Q: What does DD-RSH-CAM with spin-orbit coupling give for indium sulfide bromide in Pmn2_1?
A: The calculated DD-RSH-CAM minimum direct gap minus fundamental gap is 0.00 eV.

Task: estimate the DD-RSH-CAM result for KMnO4 in I41/a.
Answer: calculated DD-RSH-CAM minimum direct gap minus fundamental gap 0.05 eV

Q: What does DD-RSH-CAM with spin-orbit coupling give for bismuth telluride bromide in P3m1?
A: The calculated DD-RSH-CAM minimum direct gap minus fundamental gap is 0.03 eV.

Q: What does DD-RSH-CAM give for lithium metaborate in I-42d?
A: The calculated DD-RSH-CAM minimum direct gap minus fundamental gap is 0.04 eV.

Task: estimate the DD-RSH-CAM with spin-orbit coupling result for K2Li3InTe4 in P4_2/nnm.
Answer: calculated DD-RSH-CAM minimum direct gap minus fundamental gap 0.00 eV

Task: estimate the DD-RSH-CAM with spin-orbit coupling result for Cs2SnTeS2 in C2/m.
Answer: calculated DD-RSH-CAM minimum direct gap minus fundamental gap 0.07 eV